Simulation summary

amorphous InGaZnO4, O atom (bonded to 1 In, 1 Ga and 1 Zn; 3.54 Å from the defect) at an O vacancy (charge 0; the missing O was bonded to 2 In and 1 Ga; nearest metals In at 1.9 Å, In at 1.9 Å, Ga at 3.0 Å, In at 3.1 Å and Ga at 3.5 Å) by r2SCAN (remark: not checked against measurements; a learned potential made the glass; with the core hole its sign may differ) → initial-state O 1s core-level shift (CLS) from the mean O binding energy in the defect-free film -0.10 eV, initial-state ΔBE(O 1s) vs. the same atom without the defect 0.14 eV